First-principles data

## aqueous Si–O bond cleavage by H2O, assisted by NH3, in the low-k organosilicate model cluster Si(CH3)2(OH)-OSiH3, extra explicit waters: 3, etchant: 1 M, mechanism: associative
PBE0-D3(BJ)/SMD//B3LYP-D4 results
remark: this method missed its lab check; the change with temperature is unreliable
base-10 logarithm of the per-bond Eyring rate in s⁻¹ at 80 °C and an etchant concentration of 1 mol L⁻¹: -0.8

## the aqueous cleavage of the Ge-O bond of GeF3-OSi(OH)3 (a cluster model of a silicate of Ge) by acid hydrolysis with H3O⁺, 3 further explicit waters, etchant at 1 mol/L, associative path
ωB97M-V/C-PCM//B3LYP-D4 results
remark: this method missed its lab check; the change with temperature is unreliable
base-10 logarithm of the per-bond Eyring rate in s⁻¹ at 80 °C and an etchant concentration of 1 mol L⁻¹: 3.6
base-10 logarithm of the per-bond Eyring rate in s⁻¹ at 160 °C and an etchant concentration of 1 mol L⁻¹: 3.4

## F⁻-induced Si–Si bond scission in the silicon model cluster SiF3–SiH2OH in water, extra explicit waters: 3, etchant: 1 M, mechanism: associative
PBE0-D3(BJ)/SMD//B3LYP-D4 results
remark: this method missed its lab check; the change with temperature is unreliable
base-10 logarithm of the per-bond Eyring rate in s⁻¹ at 80 °C and an etchant concentration of 1 mol L⁻¹: -0.8

## Ge–Si bond oxidation by aqueous H2O2/NH3 in the Ge(SiH3)(OH)2-SiH3 cluster model of SiGe, 3 extra waters included explicitly, relative to the preassociated etchant at 1 M, multistep oxidation path
LC-ωPBE-D3(BJ)/SMD//B3LYP-D4 results
remark: this method missed its lab check; the change with temperature is unreliable; ωB97M-V's barriers for Ge and SiGe are far above those from measured etch rates
per-bond log10 TST rate (rate in s⁻¹) for 1 M preassociated etchant at T = 80 °C: -0.5

## aqueous cleavage of the Si-O bond of Si((CH2)3NH2)(OH)2-OSiH3 (a cluster model of a low-k film or a silane's monolayer) by acid hydrolysis with H3O⁺, extra explicit waters: 3, etchant: 1 M, mechanism: associative
r2SCAN-D4/SMD//B3LYP-D4 results
remark: this method missed its lab check; the change with temperature is unreliable
base-10 logarithm of the per-bond Eyring rate in s⁻¹ at 80 °C and an etchant concentration of 1 mol L⁻¹: 0.1
base-10 logarithm of the per-bond Eyring rate in s⁻¹ at 160 °C and an etchant concentration of 1 mol L⁻¹: 2.2

## cleavage of the Ge–O bond by H3PO4 in water for the GeCl(OH)2-OGeH3 cluster model of GeO2, extra explicit waters: 3, etchant: 1 M, mechanism: associative
PBE0-D3(BJ)/SMD//B3LYP-D4 results
remark: this method missed its lab check; the change with temperature is unreliable
base-10 logarithm of the per-bond Eyring rate in s⁻¹ at 80 °C and an etchant concentration of 1 mol L⁻¹: 7.4
base-10 logarithm of the per-bond Eyring rate in s⁻¹ at 160 °C and an etchant concentration of 1 mol L⁻¹: 6.3

## reaction of the F⁻ ion with Si(SiH3)3-H (a cluster model of Si) in water that breaks the Si-H bond, no added explicit waters, c(etchant) = 1 mol dm⁻³, via an associative pathway
ωB97M-V/C-PCM//B3LYP-D4 results
remark: this method missed its lab check; the change with temperature is unreliable; rough, as its top isn't a saddle; with so few waters the barrier may be far off
base-10 logarithm of the per-bond Eyring rate in s⁻¹ at 80 °C and an etchant concentration of 1 mol L⁻¹: -1.5

## aqueous cleavage of the Sn-O bond of Sn(CH3)(OH)2-OSn(OH)2CH3 (a cluster model of a tin-oxo resist) by water, hydrolytic cleavage in neat water with 3 additional explicit waters
ωB97M-V/C-PCM//B3LYP-D4 results
remark: this method missed its lab check; the change with temperature is unreliable; the metal has fewer neighbors than in many solids, so may react far more easily than its film; the metal may hold too few waters; ωB97M-V's barriers on metals are below measured ones; forms with a further bridge, which can be much lower, were left out
log10 of the per-bond transition state theory rate in s⁻¹ at 80 °C in pure H2O: 9.5
log10 of the per-bond transition state theory rate in s⁻¹ at 160 °C in pure H2O: 10.1

## Hf(OH)3–OHf(OH)3 + H2O (aqueous Hf–O cleavage, HfO2 cluster model), hydrolytic cleavage in neat water with 4 additional explicit waters
LC-ωPBE-D3(BJ)/SMD//B3LYP-D4 results
remark: this method missed its lab check; the change with temperature is unreliable; the metal has fewer neighbors than in many solids, so may react far more easily than its film; the metal may hold too few waters; ωB97M-V's barriers on metals are below measured ones; forms with a further bridge, which can be much lower, were left out
log10 of the per-bond transition state theory rate in s⁻¹ at 80 °C in pure H2O: 3.9
log10 of the per-bond transition state theory rate in s⁻¹ at 160 °C in pure H2O: 5.5

## aqueous oxidation of the Si-Si bond of SiH2-SiH2 in the ring SiH2(SiH2)4 (a cluster model of amorphous silicon) by peracetic acid, 3 extra explicit H2O, [etchant] = 1 M, multistep oxidation pathway
PBE0-D3(BJ)/SMD//B3LYP-D4 results
remark: this method missed its lab check; the change with temperature is unreliable
base-10 logarithm of the per-bond Eyring rate in s⁻¹ at 80 °C and an etchant concentration of 1 mol L⁻¹: -3.3

## Si-Si back-bond oxidation of edge Si(OH)2-Si on an H-saturated Si10 cluster mimicking a (100) silicon face, by H2O2 and F⁻ in water, 3 extra waters included explicitly, relative to the preassociated etchant at 1 M, multistep oxidation path
r2SCAN-D4/SMD//B3LYP-D4 results
remark: this method missed its lab check; the change with temperature is unreliable
per-bond log10 TST rate (rate in s⁻¹) for 1 M preassociated etchant at T = 80 °C: 6.4

## the aqueous cleavage of the Si-C bond of SiF3-CH2OH (a cluster model of a low-k film, as made or after a plasma) by water, 3 further explicit waters, in pure water, associative path
r2SCAN-D4/SMD//B3LYP-D4 results
remark: this method missed its lab check; the change with temperature is unreliable
log10 of the per-bond transition state theory rate in s⁻¹ at 80 °C in pure H2O: -4.7
log10 of the per-bond transition state theory rate in s⁻¹ at 160 °C in pure H2O: -3.0

## the aqueous cleavage of the Si-N bond of Si(NH2)3-NH2 (a cluster model of silicon nitride) by acid hydrolysis with H3O⁺, 2 further explicit waters, etchant at 1 mol/L, associative path
ωB97M-V/C-PCM//B3LYP-D4 results
remark: this method missed its lab check; the change with temperature is unreliable; ωB97M-V's Si-N barriers are far below those from measured etch rates
base-10 logarithm of the per-bond Eyring rate in s⁻¹ at 80 °C and an etchant concentration of 1 mol L⁻¹: 8.5
base-10 logarithm of the per-bond Eyring rate in s⁻¹ at 160 °C and an etchant concentration of 1 mol L⁻¹: 9.6

## aqueous PAA + HF oxidation of the Si–Ge bond of Si(GeH3)3–GeH3, a SiGe cluster model, microsolvated by 3 additional waters, 1 M etchant with its components preassociated, oxidation in a single step
LC-ωPBE-D3(BJ)/SMD//B3LYP-D4 results
remark: this method missed its lab check; the change with temperature is unreliable; ωB97M-V's barriers for Ge and SiGe are far above those from measured etch rates
per-bond log10 TST rate (rate in s⁻¹) for 1 M preassociated etchant at T = 80 °C: -9.8

## the aqueous cleavage of the Si-H bond of SiH(SiH3)2-H (a cluster model of silicon) by HF, no further explicit waters, etchant at 1 mol/L, direct path with no adduct
LC-ωPBE-D3(BJ)/SMD//B3LYP-D4 results
remark: this method missed its lab check; the change with temperature is unreliable
base-10 logarithm of the per-bond Eyring rate in s⁻¹ at 80 °C and an etchant concentration of 1 mol L⁻¹: -13.4

## OH⁻-induced splitting of Cd(OH)(H2O)2-TeH (CdTe model cluster) at its Cd–Te bond under aqueous conditions, 3 additional explicit water molecules, 1 M etchant, hydrolysis
PBE0-D3(BJ)/SMD//B3LYP-D4 results
remark: this method missed its lab check; the change with temperature is unreliable; the metal has fewer neighbors than in many solids, so may react far more easily than its film; the metal may hold too few waters; ωB97M-V's barriers on metals are below measured ones
base-10 logarithm of the per-bond Eyring rate in s⁻¹ at 80 °C and an etchant concentration of 1 mol L⁻¹: 4.3

## aqueous cleavage of the Si-Si bond of Si(OH)F-Si on an edge of a ten-atom silicon cage capped with H, as on a (100) face (a cluster model of silicon), by HF2⁻ with NH4⁺, extra explicit H2O: 3, etchant: 1 mol/L, preassociated, mechanism: associative
PBE0-D3(BJ)/SMD//B3LYP-D4 results
remark: this method missed its lab check; the change with temperature is unreliable
per-bond log10 TST rate (rate in s⁻¹) for 1 M preassociated etchant at T = 80 °C: 4.3

## GeH2F–SiH3 + H2O (aqueous Ge–Si cleavage, SiGe cluster model), pure water, 3 explicit water molecules added, direct reaction, no adduct formed
DLPNO-CCSD(T)/CBS//B3LYP-D4 plus ωB97M-V/SMD solvation results
remark: this method missed its lab check; the change with temperature is unreliable; ωB97M-V's barriers for Ge and SiGe are far above those from measured etch rates
log10 of the per-bond transition state theory rate in s⁻¹ at 80 °C in pure H2O: -15.4
log10 of the per-bond transition state theory rate in s⁻¹ at 160 °C in pure H2O: -11.5

## Ge–O bond cleavage in Ge(OH)3-OSiH3 (a cluster model of SiGe oxide) by HF in aqueous solution, extra explicit waters: 6, etchant: 1 M, mechanism: associative
LC-ωPBE-D3(BJ)/SMD//B3LYP-D4 results
remark: this method missed its lab check; the change with temperature is unreliable
base-10 logarithm of the per-bond Eyring rate in s⁻¹ at 80 °C and an etchant concentration of 1 mol L⁻¹: 4.9

## B–N bond rupture of B(NH2)(OH)–NHB(NH2)2, a boron nitride cluster model, by water-solvated HF with H3O⁺, extra explicit H2O: 3, etchant: 1 mol/L, preassociated, mechanism: associative
r2SCAN-D4/SMD//B3LYP-D4 results
remark: this method missed its lab check; the change with temperature is unreliable; probably overstates the barrier, as another protonated group would leave first; rough, as its top isn't a saddle
per-bond log10 TST rate (rate in s⁻¹) for 1 M preassociated etchant at T = 80 °C: 4.2

## the aqueous oxidation of the Si-Si bond of SiF3-Si(GeH3)3 (a cluster model of SiGe) by HO2⁻, 3 further explicit waters, etchant at 1 mol/L, multistep oxidation
PBE0-D3(BJ)/SMD//B3LYP-D4 results
remark: this method missed its lab check; the change with temperature is unreliable; another path, with a much lower barrier, may be taken instead
base-10 logarithm of the per-bond Eyring rate in s⁻¹ at 80 °C and an etchant concentration of 1 mol L⁻¹: 6.7

## aqueous-phase hydrolysis of the In-O linkage by H3O⁺ in the In(OH)F(H2O)-OIn(OH)2(H2O) cluster representing In2O3, 3 additional explicit water molecules, 1 M etchant, hydrolysis
LC-ωPBE-D3(BJ)/SMD//B3LYP-D4 results
remark: this method missed its lab check; the change with temperature is unreliable; the metal has fewer neighbors than in many solids, so may react far more easily than its film; the metal may hold too few waters; ωB97M-V's barriers on metals are below measured ones; forms with a further bridge, which can be much lower, were left out
base-10 logarithm of the per-bond Eyring rate in s⁻¹ at 80 °C and an etchant concentration of 1 mol L⁻¹: 7.0
base-10 logarithm of the per-bond Eyring rate in s⁻¹ at 160 °C and an etchant concentration of 1 mol L⁻¹: 8.0

## aqueous Si-Si bond oxidation by H2O2 with added NH3 in the SiH(SiH3)F-SiH3 cluster used to model silicon, 3 extra waters included explicitly, relative to the preassociated etchant at 1 M, multistep oxidation path
LC-ωPBE-D3(BJ)/SMD//B3LYP-D4 results
remark: this method missed its lab check; the change with temperature is unreliable
per-bond log10 TST rate (rate in s⁻¹) for 1 M preassociated etchant at T = 80 °C: 2.8